First-principles data

formula, symmetry, case, theory, remark, result
TiSi2C2Sn, Imm2, -, GGA-PBE, doubtful: it includes the strain energy of another functional's geometry, formation enthalpy 0.26 eV/atom
Sr2NbZrO6, P4/mmm, under 12 GPa, GGA-PBE, -, total density of states (TDOS) at E_F 0.228 states/eV per atom
Ti2CS2, I4/mmm, -, PBE+D3(BJ), -, unit-cell edge length a 4.048 angstrom; crystal density 3.444 g/cm3; average nearest-neighbour interatomic distance 2.227 angstrom; minimum distance from C to its nearest neighbors 2.024 angstrom; maximum distance from C to its first-shell neighbors 2.024 angstrom
ordered Sc0.5Al0.5N, Cm, uniaxially strained by +3% along [001], LAK, -, calculated VBM–CBM gap 3.69 eV
Tl2Cu2Cl3Br3, Cm, -, DFT-LDA, -, formation enthalpy -0.98 eV/atom
ZrSSe, -, sheet, r²SCAN, -, CBM effective mass 0.48 m₀
ZrS2 (zirconium disulfide), P-3m1, -, GGA-PBEsol, -, calculated direct band gap 1.352 eV
gray selenium (Se), -, (0001) plane strained biaxially by -3.6%, MACE-MPA-0+D3(BJ) (machine-learned potential), doubtful: it relaxed to a cell whose proportions differ from the given one's by over 8%, lowest zone-centre optic mode frequency (negative when imaginary) 87.56 cm^-1